DFT results

When gaseous SiMe(CF3) (name: methyl(trifluoromethyl)silicon) is calculated with ωB97M-V//ωB97X-D3(BJ), the Si(3p) character of the attached electron's orbital at the anion's equilibrium geometry is 90 % and the RMS orbital radius of the additional electron in the relaxed negative ion is 1.9 angstrom.